First-principles data

With r²SCAN, we obtain for an In atom (bonded to 6 O; 3.88 Å from the defect) at interstitial H (charge +1; as a hydroxyl; nearest metals Ga at 2.5 Å, In at 2.7 Å, In at 2.8 Å, Ga at 3.1 Å and In at 3.1 Å) in amorphous InGaZnO4 (a-InGaZnO4) (remark: such values missed their lab check, which had only other elements; a learned potential made the glass; the sign means little, as η is near 1) a C_Q (e²qQ/h) of ¹¹⁵In of 118 MHz and an EFG tensor asymmetry of 0.98.